Task: estimate the rev-vdW-DF2//r2SCAN+rVV10 result for the reaction O-H* + Hf(MeCp)2Me2 → O-Hf(MeCp)2Me* + CH4 (Hf(MeCp)2Me2 = dimethylbis(methylcyclopentadienyl)hafnium) at a full inhibitor layer of acetylacetone (enol) (bound by Hacac + OH* → C5H7O2* + H2O; 3.3 per nm²), less one molecule per cell, on amorphous HfO2 surface bearing 6.7 OH groups per nm² (1.19 nm² cell) (remark: not checked against measurements; a surface atom is drawn up, over an unknown barrier; an unconfirmed saddle; one patch of a glass that a learned potential made).
Answer: TS energy relative to separated reactants 1.14 eV, reaction barrier from the adsorbed state 1.78 eV and inhibitor-induced shift in transition-state energy (inhibited minus uninhibited surface, each at its best site) 1.43 eV

Task: estimate the optB88-vdW//r2SCAN+rVV10 result for the reaction Mn(iPr-amd)2 → Mn(iPr-amd)* + iPr-amd* (Mn(iPr-amd)2 = bis(N,N'-diisopropylacetamidinato)manganese) at a full inhibitor layer of aniline (bound by aniline → C6H6N* + ½ H2; 4.5 per nm²), less one molecule per cell, on clean (100)-oriented TiN surface (1.78 nm² cell) (remark: not checked against measurements; a surface atom is drawn up, over an unknown barrier; the top may be a constrained point on the way into the layer).
Answer: TS energy relative to separated reactants 3.54 eV and inhibitor-induced shift in transition-state energy (inhibited minus uninhibited surface, each at its best site) 5.21 eV

Task: estimate the optB88-vdW//r2SCAN+rVV10 result for the reaction O-H* + MoO2Cl2 → O-MoO2Cl* + HCl at a full inhibitor layer of butylphosphonic acid (bound by BuPO3H2 → PC4H10O3* + H*; 2.8 per nm²), less one molecule per cell, on wurtzite CoO(0001) with 5.7 bridging OH per nm² (a model of cobalt's native oxide) (1.40 nm² cell) (remark: not checked against measurements; this method nearly closes the oxide's gap).
Answer: TS energy relative to separated reactants -1.38 eV, reaction barrier from the adsorbed state 0.72 eV, inhibitor-induced shift in transition-state energy (inhibited minus uninhibited surface, each at its best site) 0.05 eV, ΔE, separated reactants → adsorbed products -1.54 eV and reaction energy from the separated reactants to the separated products -1.10 eV

Q: What does rev-vdW-DF2//r2SCAN+rVV10 give for the reaction MoO2Cl2 → MoO2Cl* + Cl* at a full inhibitor layer of (dimethylamino)trimethylsilane (bound by SiMe3(NMe2) → SiC3H9* + C2H6N*; 1.1 per nm²) on Mo(110) with a (2×1) overlayer of 0.5 ML O in threefold hollow sites (1.82 nm² cell) (remark: not checked against measurements; from a constrained structure, not a true saddle; the inhibitors move aside, over an unknown barrier)?
A: The TS energy relative to separated reactants is -1.94 eV, the reaction barrier from the adsorbed state is 0.15 eV and the inhibitor-induced shift in transition-state energy (inhibited minus uninhibited surface, each at its best site) is -0.24 eV.